DFT results

La2MgAl7 (space group P-4m2), (111) surface; r2SCAN; surface energy 0.94 J m-2
GaGd3O6 (110) (space group Cmc21); the study of adsorption in HSE06 (starting from r²SCAN+U's structures); energy of adsorption of CO from the Heyd–Scuseria–Ernzerhof (HSE06) functional -0.26 eV
TlSc4Se3 (space group Cmmm); r2SCAN; net spin moment 0.00 Bohr magnetons per atom
Al2Te2Se (space group Cc); r2SCAN; average volume per atom 30.7 Å³/atom
GaTa5B2 (space group I4/mcm); r2SCAN; net spin moment 0.00 Bohr magnetons per atom
CaLa2Ni6 (space group P-3m1); r2SCAN; modulus of rigidity (G) 31 GPa; modulus of elasticity in tension 85 GPa
SnCrSbO6 (space group P42nm); r²SCAN+U; calculated density 6.38 g/cc; energy above the lowest-energy combination of other phases -4 meV per atom
AlNbSc2B8 (space group P6/mmm); r2SCAN; calculated density 4.38 g/cc; energy above the lowest-energy combination of other phases 44 meV per atom; cohesive energy 6.34 eV per atom; total DOS at the Fermi energy 0.18 per eV per atom
Pd6SnSb (space group P4/mmm), (211) surface; r2SCAN; surface energy 1.31 J m-2
Zr2As3Se (space group P4mm); r²SCAN+rVV10; average volume per atom 19.3 Å³/atom
AlInSrTe4 (010) (space group I222), slab: large; the study of adsorption in HSE06 (starting from r²SCAN's structures); adsorption energy E_ads of H at the HSE06 level 1.24 eV
Cr5W3 (111) (space group Amm2); RPBE; H adsorption energy (RPBE) -0.75 eV; N adsorption energy (RPBE) -1.89 eV; RPBE adsorption energy difference E_ads(H) − E_ads(N) 1.14 eV
Ga2Mg4Y (211) (space group P42/mnm); RPBE; RPBE molecular adsorption energy of H2 -0.08 eV
Mg4Se3S (space group R3m), potassium at an interstitial site (K_i); the study of a defect (r²SCAN+rVV10, against HSE06's band edges); formation energy of the defect with the Fermi level at mid-gap, under growth conditions that favour it 1.56 eV; formation energy of the interstitial with the Fermi level at midgap, referenced to the pure element 0.83 eV
HgGaSbTe (space group Pmn21); HSE06; heat of formation -0.27 eV per atom
Sc3Au2In3 (space group P-62m), (11-21) surface; r2SCAN (remark: on the ScAu side of (11−21), C next to Sc, H to Au and Sc); kinetic barrier to dissociative adsorption of CH4 gas with the r2SCAN meta-GGA 0.867 eV; DFT-r2SCAN reaction barrier for CH4 dissociation from the adsorbed molecular precursor 1.08 eV; transition-state energy E_TS for dissociative adsorption of CH4 (r²SCAN) 0.87 eV; dissociative chemisorption energy of CH4 with fragments on neighbouring sites at the r²SCAN level -0.11 eV
PtBa2Sb2 (space group C2/m); PBEsol; modulus of rigidity (G) 22 GPa; modulus of elasticity in tension 56 GPa
Zn4Se3S (space group I-42m); HSE06; calculated bandgap energy 2.68 eV
Nb3ZrN6 (space group P21/m), face: (3 0 -1); r2SCAN; surface energy of the most stable (30−1) termination 1.15 J m-2; (30−1) work function for the energetically most favorable termination 4.59 eV
Cd2MgS3 (space group Cmc21); r²SCANh; average volume per atom 24.3 Å³/atom
Na2CrO4 (space group Cmcm); GW (G0W0@r²SCAN); calculated bandgap energy 5.74 eV
ZnHgAc2 (space group Fm-3m); r2SCAN; calculated density 9.51 g/cc; energy above the lowest-energy combination of other phases 13 meV per atom; cohesive energy 2.65 eV per atom; total DOS at the Fermi energy 1.01 per eV per atom
AcLuO3 (space group Pnma); HSE06; calculated lowest direct bandgap 5.77 eV
Mn3O5B (space group Pbam); r²SCAN+U; calculated lowest direct bandgap 0.68 eV